Q: What does ωB97X give for Ca4Ni4OF23 (P1)?
A: The calculated widest gap in the density of states around EF is 8.264 eV, the calculated energy gap between occupied and unoccupied states is 8.264 eV and the maximum site-projected spin moment is 0.949 Bohr magnetons.

Task: estimate the GGA-PBEsol result for the Znᵢ⁰ defect in ZnAu₈Hf₂ (C2/m) (simulation box of 33 atoms).
Answer: N(E) within ~0.4 eV of EF 0.342 states/eV per atom

Task: estimate the HSE result for an Al₅CuPtCo(110) slab (P4mm) (8.0 Å thick).
Answer: net magnetic moment μ 0.1 μB/atom

Q: What does GGA-PBEsol give for a slab cut parallel to the (010) plane of ZnCo₂Hf₂ (thickness ≈ 10 Å, indices referred to the ordered cell, Fe substituted for the outermost Co)?
A: The N(E) within ~0.2 eV of EF is 0.850 states/eV per atom, the spin polarization near EF is -20.23 % and the maximum site-projected spin moment is 2.086 Bohr magnetons.

Task: estimate the GAM result for Al₄CuNiPtCo (I4mm) (remark: doubtful: it includes the strain energy of another functional's geometry).
Answer: formation enthalpy -0.5 eV per atom

Task: estimate the GGA-PBEsol result for SrPdRuGe2 (I-4m2).
Answer: lowest optical-branch frequency at the BZ center (negative for an imaginary mode) 122.7 cm⁻¹

Q: What does HISS give for a freestanding sheet of TlCaTeI (R3m) (2-layer stack)?
A: The calculated band gap is 1.2 eV.

Q: What does r²SCAN give for Hf6TiC4N3 (R3m)?
A: The N(E) within ~0.4 eV of EF is 0.215 states/eV per atom.

Task: estimate the HSE result for a Mn₂WSi(110) slab (Fm3̄m) (10.1 Å thick) (remark: doubtful).
Answer: electron work function 4.6 eV

Task: estimate the MACE-MPA-0 (machine-learned potential) result for ordered Hf₀.₅Ti₀.₅SiO₄ (Immm).
Answer: atomic volume 10 Å³ per atom

Task: estimate the PET-MAD-S 1.6 (machine-learned potential) result for the Vac_{Sn}⁰ defect in SnSi₄C (Imm2) (relative to the pure elements, supercell of 30 atoms).
Answer: defect formation enthalpy ΔHf 0.7 eV

Task: estimate the HSE result for a neutral Au vacancy (next to 3 As) in Ba2Au2SnAs (P-6m2) (24-atom cell, from the pure elements) (remark: doubtful: it includes the strain energy of another functional's geometry).
Answer: defect formation enthalpy ΔHf 1.0 eV

Task: estimate the HSE result for a MoTaSi₂C₄(112̄0) slab (P3m1) (4.7 Å thick).
Answer: N(E) within ~0.2 eV of EF 0.193 states/eV per atom

Q: What does r2SCAN+rVV10 give for the N_{S} defect in a sheet of GeS (11.1% N substitution) (remark: doubtful: a missing or small moment may come from starting with too little spin, or none)?
A: The electron work function is 6.1 eV.

Q: What does HSE give for a neutral potassium-on-rubidium antisite (next to 4 Bi, 1 Cs, 3 K and 3 Rb) in Bi2K2Rb3Cs (P3m1) (32-atom cell, from the pure elements)?
A: The defect formation enthalpy ΔHf is 0.0 eV.

Q: What does r²SCAN give for a BiSnPt₂(001) slab (Pmmn) (14.8 Å thick)?
A: The electron work function is 4.2 eV.

Task: estimate the MACE-MPA-0 (machine-learned potential) result for CoIr₂Ru (P4/mmm).
Answer: atomic volume 14 Å³ per atom

Task: estimate the r²SCAN result for the (100) surface of Ta5Mo2 (I4/mmm) (6.4 Å film).
Answer: average distance from each atom to its closest neighbor 2.671 Å, separation of the film's two opposite outermost atomic planes 4.881 Å and minimum atomic pair distance r_min 2.586 Å

Q: What does HSE give for a NiPtO₂(112̄0) slab (R3̄m) (8.5 Å thick) (remark: not the ground state; doubtful: it includes the strain energy of another functional's geometry)?
A: The surface energy γ is 1.0 J/m2.

Task: estimate the r²SCAN result for Ga₂Cu₂ScY (P3̄m1).
Answer: atomic volume 18 Å³ per atom

Q: What does HSE06+D3(BJ) give for Pt₃SnZrSe₁₀ (P3m1)?
A: The N(E) within ~0.4 eV of EF is 0.081 states/eV per atom.

Task: estimate the LDA result for the La_{Ti} defect in rutile TiO₂ (P4₂/mnm) (25% La substitution).
Answer: calculated widest gap in the density of states around EF 2.164 eV and calculated energy gap between occupied and unoccupied states 0.097 eV
Measurements on undoped TiO2 (rutile, P42/mnm) find a band gap of 3.02 eV.

Task: estimate the r²SCAN result for a Cu₂BaSe₂(112̄0) slab (P3̄m1) (4.2 Å thick).
Answer: surface energy γ 0.3 J/m2

Q: What does HSE give for Zr2AlFe7Au2 (Pm) (far pair) (remark: doubtful: it includes the strain energy of another functional's geometry)?
A: The E(pair) − E(isolated defects) is -0.008 eV.